Computed values

crystal; space group; case; functional; result
LiAgIn2Se4; Ama2; -; SevenNet-0 (machine-learned potential); atomic volume 28.2 Å^3/atom
TiMnIrCu; P42/mmc; -; PET-OMat-S (machine-learned potential); formation energy -0.35 eV atom⁻¹
C5FeSe5; C2/c; -; r2SCAN+rVV10; electron effective mass 3.15 m_0
K3In2Br5; I4/mmm; -; r2SCAN; atomic volume 36.2 Å^3/atom
BaAu2VSe4; I222; spin-unpolarized; r2SCAN; average DOS within approximately ±0.4 eV of the Fermi level 0.621 states/eV per atom
Mn4CoPd15; P4/mmm; -; MACE-MPA-0 (machine-learned potential); "Hill shear modulus 58.28 GPa; E_Hill 154.1 GPa; c11 188.9 GPa; c12 122.5 GPa; c13 121.4 GPa; c33 187.8 GPa"
Sb2S7; P-1; -; PBE0; calculated E_g (direct) 2.733 eV
ordered TiS0.5Se0.5Te; R3m; -; HSE06+D3(BJ); calculated E_g (direct) 1.213 eV